{"formula": "diamond cubic Si", "sg": "Fd-3m", "case": "Te on Si's site next to a vacancy of Si, charge +1, spin 1/2, about Cs symmetry, nucleus: Si with 4 Si at 2.35 to 2.36 Å, 5.91 Å from the atom with the most spin, mean of 2 alike", "xc": "PBEsol on HSE06 geometries", "∫(ρ↑ − ρ↓) dV over the atom's Voronoi cell [electrons]": 0.017}
{"formula": "4H-silicon carbide", "case": "Si–H defect pair (Si_C–H_i), 4H polytype, charge 0, spin 1/2, on the hexagonal site of C, about Cs symmetry, nucleus: Si with 4 C at 1.87 to 1.89 Å, 6.48 Å from the atom with the most spin", "xc": "r2SCAN on HSE06 geometries", "remark": "this charge is never the stable one", "∫(ρ↑ − ρ↓) dV over the atom's Voronoi cell [electrons]": 0.013}
{"formula": "monoclinic HfO2", "sg": "P21/c", "case": "W on Hf's site, charge 0, spin 1, about C1 symmetry, nucleus: Hf with 7 O at 2.04 to 2.25 Å, 3.41 Å from the atom with the most spin, mean of 2 alike", "xc": "DD-PBE0 on HSE06 geometries", "∫(ρ↑ − ρ↓) dV over the atom's Voronoi cell [electrons]": 0.006}